Computed values

hybrid DFT (HSE06) run on Sc2Ge2S5 (P-3m1) finished: calculated band gap = 1.36 eV
GW (G0W0@PBE) run on Sc₂InAlN₄ (scandium indium aluminum nitride) (P4/mmm) finished: calculated smallest direct gap = 1.865 eV
DFT (PBEsol) run on ordered Zr₀.₅Ti₀.₅N (P-3m1) finished: formation energy = -1.61 eV/atom
rev-vdW-DF2 run on rock-salt HfN (Fm-3m) (remark: without LO-TO splitting) finished: highest zone-center phonon frequency = 501 cm-1